DFT results

With hybrid DFT (HSE06), we obtain for a B-on-As substitution (BAs) in zinc-blende aluminum arsenide a charge-state transition level (0/-) referenced to the VBM of 0.35 eV, a charge-state transition level (0/-) under the CBM of 1.74 eV, a charge-state transition level (-/2-) referenced to the VBM of 0.81 eV and a charge-state transition level (-/2-) under the CBM of 1.28 eV.
Calculations on an O vacancy (charge +1; the missing O was bonded to 2 In and 2 Zn; nearest metals In at 1.7 Å, Zn at 2.2 Å, Zn at 2.5 Å, In at 2.6 Å and Zn at 2.9 Å) in amorphous In-Zn oxide (In:Zn = 1:2) with LAK on r2SCAN geometries (remark: not checked against measurements; a learned potential made the glass; it may ionize in a larger cell; this form is never the stable one in HSE06) yield a standard deviation of the full EPR spectrum due to In, Ga and H hyperfine splittings of 282.0 mT, a root-mean-square width of the entire electron spin resonance spectrum arising from indium, gallium and hydrogen hyperfine interactions (neglecting the nucleus that broadens it most) of 7.3 mT and a spin-density participation ratio normalised to a cell of about 160 atoms of 0.053.
Calculations on the reaction [C4H10N]* + HfCl4 → Cl* + [C4H10N]HfCl3 at a full inhibitor layer of butylamine (bound by BuNH2 → C4H10N* + ½ H2; 6.1 per nm²), less one molecule per cell, on bare Cu(111) surface (slab cell with a surface area of 1.48 nm²) with r2SCAN+rVV10 yield a transition-state Hf–N distance (reacting atoms) of 1.99 Å, a transition-state Hf–Cl distance (reacting atoms) of 3.47 Å and a transition-state Cl–Cu distance (reacting atoms) of 2.44 Å.
With ωB97M-V/SMD//B3LYP-D4, we obtain for the breaking of the Si-N bond in a cluster model of SiBN, Si(NH2)3-NHBH2, on reaction with F⁻ in the aqueous phase (3 additional explicit water molecules, 1 M etchant, associative mechanism) (remark: this method missed its lab check; ωB97M-V's Si-N barriers are far below those from measured etch rates) a gas-phase electronic contribution to the activation free energy at 25 °C of -7.3 kJ mol⁻¹, an implicit solvation contribution to the free energy barrier at 25 °C of 51.6 kJ mol⁻¹, a zero-point correction to the Gibbs free energy barrier at 25 °C of 7.3 kJ mol⁻¹, a thermal enthalpy correction to ΔG‡ (excluding ZPE) at 25 °C of -7.6 kJ mol⁻¹ and a −TΔS‡ at 25 °C of 70.9 kJ mol⁻¹.
Calculations on an Ag-on-Hf substitution (AgHf) in monoclinic hafnium oxide (M_tot = 1 μ_B at q = 0, M_tot = 0 μ_B at q = -1) with DD-r2SCAN (remark: one charge is never the lowest (negative U); the host also self-traps holes; such values missed their lab check) yield a vertical PL energy, valence band hole captured by the defect at q = -1 of 0.28 eV and a vertical hole photoionization energy of the defect in charge state 0 of 3.09 eV.
Calculations on cyclo[C(CH2CH3)CH2CH2CH2CH]* → cyclo[C(CH2CH3)CH2CH2CHCH]* + H* on Ni-terminated δ-Ni2Si(100) (axes b < a < c) with harmonic transition-state theory on rev-vdW-DF2 (remark: this method missed its lab check on barriers) yield a lg(k_fwd/s⁻¹) at 200 °C of 5.6, a lg(k_fwd/s⁻¹) at 300 °C of 6.9, a lg(k_fwd/s⁻¹) at 400 °C of 7.9, a log10 kb (s⁻¹ per site, unit coverages) at 300 °C of 8.4 and a log10 of the reaction probability per gas-surface collision at 300 °C of 0.0.
With optB88-vdW//rev-vdW-DF2, we obtain for cyclo[CH2CH2CHCHCH] adsorbate on the Si-terminated (110) surface of Mo3Si (remark: the same calculation in rev-vdW-DF2 missed its lab check) a formation energy referenced to gas-phase CH4 and H2 of 4.29 eV.
Calculations on the reaction O-[C3H9Si]* + AlMe2(OiPr) → O-AlMe(OiPr)* + [C3H9Si]Me (AlMe2(OiPr) = isopropoxodimethylaluminium) at a full inhibitor layer of (dimethylamino)trimethylsilane (bound by SiMe3(NMe2) + H* → SiC3H9* + C2H7N; 2.7 per nm²), less one molecule per cell, on amorphous Al2O3 with 7.2 OH per nm² (1.11 nm² cell) with r2SCAN+rVV10 (remark: not checked against measurements; a higher saddle may lie on the way; one patch of a glass that a learned potential made; the slab has a lower form) yield an apparent activation energy relative to the separated reactants of -0.41 eV and an activation energy Ea referenced to the adsorbed state of 1.99 eV.
Calculations on an N atom (in C2H6N; bonded to 2 C, and to Si of the surface) of the adsorbed product of the step Si-H* + HfCp(NMe2)3 → Si-NMe2* + HfH(C5H5)(NMe2)2 on hydrogen-passivated Si(100)-2×1 surface with a single H on every dimer atom (coverage 0.85 × 10¹⁴ cm⁻²) with r2SCAN+rVV10 (remark: the product may have lower forms) yield a N–C bond length of 1.45 Å, a N–Si bond length to the surface of 1.73 Å and a height h above the top non-H atom of the adsorbate-free slab of 1.7 Å.
With PBE0-D3(BJ)//ωB97X-D3(BJ), we obtain for the gas-phase dissociative electron attachment e⁻ + Ir(hfac)(C2H4) → Ir(C2H4)⁻ + hfac (hfac: hexafluoroacetylacetonato) (remark: not checked against measurements; a ground state's spin is unsure) a thermochemical onset at 0 K of 3.33 eV.
Calculations on c-C(CHCH2)CHCHCHCH/Ir(211) with r2SCAN+rVV10//rev-vdW-DF2 (remark: the same calculation in rev-vdW-DF2 missed its lab check) yield a formation energy referenced to gas-phase CH4 and H2 of 5.05 eV.
With harmonic transition-state theory on optB88-vdW//rev-vdW-DF2, we obtain for the reaction SiClF2* → SiClF* + F* on Ru/Si-terminated CsCl-type RuSi(110) (remark: the same calculation in rev-vdW-DF2 missed its lab check on barriers) a lg(k_fwd/s⁻¹) at 200 °C of 0.9, a lg(k_fwd/s⁻¹) at 300 °C of 3.0, a lg(k_fwd/s⁻¹) at 400 °C of 4.4 and a log10 kb (s⁻¹ per site, unit coverages) at 300 °C of 8.5.
With r2SCAN+rVV10, we obtain for the reaction MoCl5 → MoCl5* (between the inhibitors) at a full inhibitor layer of iodoethane (bound by EtI → C2H4* + I* + ½ H2; 2.7 per nm²) on bare W(110) surface (slab cell with a surface area of 1.48 nm²) (remark: not checked against measurements; the adsorbed precursor is ionized, so this holds only at about one per cell; the inhibitors move aside, over an unknown barrier; the top may be a constrained point on the way into the layer) an activation energy Ea referenced to the adsorbed state of 0.05 eV.
With harmonic transition-state theory on rev-vdW-DF2, we obtain for the conversion of adsorbed MoI4 and adsorbed SiH3 into adsorbed MoI3 and adsorbed SiH3I on Si-terminated tetragonal MoSi2(112) (remark: this method missed its lab check on barriers; a lower path, on which other bonds change too, may exist; no saddle, as the path falls straight to the products; further bonds break past the saddle) a log10 k_fwd (s⁻¹ per site, unit coverages) at 200 °C of 8.1, a log10 k_fwd (s⁻¹ per site, unit coverages) at 300 °C of 8.6, a log10 k_fwd (s⁻¹ per site, unit coverages) at 400 °C of 8.9 and a log10 kb (s⁻¹ per site, unit coverages) at 300 °C of 2.8.
Calculations on the Mo/MoO2/Mo trilayer of bcc Mo(110) and approximately 7 Å of MoO2 quenched from the melt (ensemble mean of 3 small samples, stack listed upward from the bottom, close-packed rows parallel) with DFT (r2SCAN) (remark: this method missed its lab check; a learned potential made the glass; the film has reacted with the leads) yield an unrelaxed work of separation at the weakest rigid cut of 2.72 J/m^2 and a relaxed work of separation at the weakest unrelaxed cut of 1.44 J/m^2.
Calculations on the gas-phase dissociative ionization e⁻ + Pb(OH)4 → Pb(OH)3 + OH⁺ + 2 e⁻ with PBE0-D3(BJ)//ωB97X-D3(BJ) (remark: not checked against measurements) yield a thermochemical onset at 0 K of 15.27 eV.
With rev-vdW-DF2, we obtain for CH3N(CH3)CH2CHN(CH3)CH3(ads) on Co(0001) a q_Bader(ads) of -0.28 e, a ΔΦ_ads at an area of 0.85 nm² per adsorbate of -1.91 eV and a highest harmonic wavenumber of the adsorbate of 3007 cm^-1.
Calculations on the reaction BH2* → BH* + H* (decomposition of an adsorbed fragment; the group's H moves to a surface Ge atom that is three or more bonds from its site, and its B atom bonds to a surface Ge atom that is bonded to its site) at the two atoms of one dimer (Ge-BH2 and Ge-H) on otherwise clean Ge(001)-2×1, strained by +1.5% in its plane (2.64 nm² cell) with transition-state theory on RPBE//r2SCAN+rVV10 (remark: r2SCAN+rVV10 missed its lab check on barriers; the surface rearranged as it relaxed) yield a log10 of k in 1/s for the activated step at a temperature of 300 °C of -1.2, a log10 of k in 1/s for the activated step at a temperature of 400 °C of 0.9 and a log10 of k in 1/s for the activated step at a temperature of 500 °C of 2.5.
With r2SCAN+rVV10, we obtain for the reaction MoO2(acac)2 → MoO(acac)2* + O* (MoO2(acac)2 = bis(acetylacetonato)dioxomolybdenum) at a full inhibitor layer of butanethiol (bound by BuSH → C4H9S* + ½ H2; 5.9 per nm²) on bare Mo(110) surface (slab cell with a surface area of 1.54 nm²) (remark: not checked against measurements; from a constrained structure, not a true saddle) an apparent activation energy relative to the separated reactants of 4.96 eV, an activation energy Ea referenced to the adsorbed state of 5.78 eV and a shift of the transition-state energy by the inhibitor, inhibited less uninhibited surface, each at its best site of 11.30 eV.
With transition-state theory on rev-vdW-DF2//r2SCAN+rVV10, we obtain for the reaction Hf(NEtMe)4 → C12H31HfN4* + H* (by C-H scission; Hf(NEtMe)4 = tetrakis(ethylmethylamido)hafnium) at a full inhibitor layer of butylphosphonic acid (bound by BuPO3H2 → PC4H10O3* + ½ H2; 5.7 per nm²) on bare Ru(0001) surface (in-plane cell area 1.57 nm², pressure of the gas 10 Pa) (remark: not checked against measurements; a structure isn't fully relaxed; a surface atom is drawn up, over an unknown barrier; from a constrained structure, not a true saddle; its electronic state is in doubt; the final products' energy is unknown; the inhibitors move aside, over an unknown barrier; the reference layer relaxed to a lower form; with estimated vibrations) a log10(r_net / s⁻¹) per site at 150 °C, competing reactions neglected of -106.1, a log10(r_net / s⁻¹) per site at 250 °C, competing reactions neglected of -87.2 and a log10(r_net / s⁻¹) per site at 350 °C, competing reactions neglected of -74.3.
With DFT (r2SCAN), we obtain for intermetallic Mg3Ir (P63/mmc, hexagonal) (at the r2SCAN equilibrium geometry) a product of bulk resistivity and electron mean free path for current along a, with constant mean free path of 16.5 ×10⁻¹⁶ Ω m², a ρλ along the c axis at constant λ of 13.4 ×10⁻¹⁶ Ω m² and a resistivity × mean free path (constant MFP, based on direction-averaged conductivity) of 15.3 ×10⁻¹⁶ Ω m².
Calculations on the reaction SiH4* → SiH3* + H* on Si-terminated C54-TiSi2(111) precovered with 8.8 Br per nm² (1.36 nm² cell) with optB88-vdW//rev-vdW-DF2 (remark: the same calculation in rev-vdW-DF2 missed its lab check on clean surfaces' barriers; the layer has a lower arrangement that the search missed; the barrier may be too high, as the path starts above the reactants' lowest state; the surface itself rearranges; counts from the reactant's rearranged layer; the top may be too high, as its layer is in a higher form than the reactant's; the search may have missed a lower arrangement of the layer; may include a further rebuilding of the surface; the layer is metastable) yield a transition-state energy relative to the gas-phase reactant of 1.16 eV.
Calculations on an In atom (bonded to 5 O at 2.09 to 2.19 Å) in melt-quenched amorphous InGaZnO4 (quench rate 270 K/ps) (pristine structure from quench run 7) with r2SCAN with semicore states (remark: such values missed their lab check, which had only other elements; a learned potential made the glass) yield a C_Q(¹¹⁵In) of 247 MHz.
Calculations on the calcium germanide Ca5Ge3 (I4/mcm, tetragonal) (at the r2SCAN equilibrium geometry) with PBEsol + Boltzmann transport with a constant mean free path (remark: the same calculation in r2SCAN missed its lab check; the structure isn't fully relaxed; a component's sign depends on the scattering that is assumed) yield an ordinary Hall effect (OHE) coefficient in a weak a-axis magnetic field at 295 K (negative for electrons) of 30.7 ×10⁻¹⁰ m³/C, an ordinary Hall resistivity per unit field ρH/B at 295 K for weak B along c (negative for electron-like conduction) of -42.7 ×10⁻¹⁰ m³/C and a direction-averaged initial slope dρ_H/dB of the ordinary Hall resistivity at 295 K (negative if electron-like) of 6.27 ×10⁻¹⁰ m³/C.
With ωB97M-V//ωB97X-D3(BJ), we obtain for gaseous [AlMe2(OiPr)]2 (name: isopropoxodimethylaluminium dimer) (remark: not checked against measurements) a vertical ionisation energy (VIE) of 8.94 eV and a first adiabatic ionization energy of 8.13 eV.
Calculations on a Zn atom (bonded to 5 O at 1.96 to 2.18 Å) in non-crystalline In–Ga–Zn oxide with [In]:[Ga]:[Zn] = 1:1:4 (pristine structure from quench run 4) with LAK on r2SCAN geometries (remark: such values missed their lab check; a learned potential made the glass) yield a nuclear quadrupole coupling constant C_Q of ⁶⁷Zn of -18.7 MHz.
With r2SCAN ΔSCF on r2SCAN+rVV10 geometries, we obtain for an O atom (in C7H9O2Si; bonded to C and Si; accepting an H bond from O) of the adsorbed product of the step O-SiPh(OMe)2* + H2O → O-SiPh(OH)(OMe)* + MeOH (earlier: SiPh(OMe)3 binds at O-H and loses OMe as MeOH) on (101) surface of α-cristobalite SiO2 with a single-silanol density of 4.9 nm⁻² (coverage 0.61 × 10¹⁴ cm⁻²) (remark: not checked against measurements; the product may have lower forms) a core-level O 1s binding-energy shift (relative to O bonded to C and Si in gaseous SiPh(OMe)3) of 0.18 eV, an initial-state part of the O 1s shift (relative to O bonded to C and Si in gaseous SiPh(OMe)3) of 0.93 eV and a final-state (screening) part of the O 1s shift (relative to O bonded to C and Si in gaseous SiPh(OMe)3) of -0.75 eV.
With ωB97M-V//ωB97X-D3(BJ), we obtain for the gas-phase dissociation CH3CHFCH3⁺ → iPr + F⁺ (parent molecule: 2-fluoropropane) (remark: not checked against measurements) an energy of dissociation at 0 K of 11.57 eV.
Calculations on NEt3 adsorbed on hydroxylated anatase TiO2(001), with 4.7 terminal OH per nm² (coverage 0.78 per nm², reacted: C6H16N (with H from the surface, unbound)) with ωB97M-V//r2SCAN+rVV10 (remark: not checked against measurements; the real surface's reconstruction is left out; other products may be lower) yield a reactive adsorption energy from the gas (negative if exothermic) of -1.35 eV.
With transition-state theory on optB88-vdW//r2SCAN+rVV10 (no better than guessing on published processes), we obtain for the initial uptake of bis(cyclopentadienyl)dihydridomolybdenum after the inhibitor (dimethylamino)trimethylsilane (100 Pa; a full layer wherever it stays) on clean TiN(100) versus amorphous Al2O3 with a surface OH density of 7.2 per nm² (10 Pa precursor partial pressure) (remark: r2SCAN+rVV10 missed its lab check on sticking probabilities; first steps on ideal surfaces, not a film's selectivity; one patch of a glass that a learned potential made; the slab has a lower form; this approach missed its lab check on selectivity) a base-10 logarithm of the TiN(100)-to-Al2O3 uptake rate ratio at 150 °C of 36.1.
With DFT (PBEsol), we obtain for tetragonal BaNi2As2 (I4/mmm) (r2SCAN structure) an average carrier speed at the Fermi level of 4.82 ×10⁵ m/s.
With B2GP-PLYP-D3(BJ)//ωB97X-D3(BJ), we obtain for dissociative electron ionisation of an isolated SiH3(OH) molecule into SiH3⁺, neutral OH and 2 outgoing electrons (remark: not checked against measurements) a thermochemical onset at 0 K of 13.22 eV.